Q: What does r²SCAN+rVV10 shifted to the HSE06 gap give for orthorhombic BaFe₂Se₃ [Pmc2₁]?
A: The refractive index n along [100] at λ = 589 nm is 4.33, the refractive index n along [010] at λ = 589 nm is 4.09 and the c-axis refractive index at 589 nm is 3.04.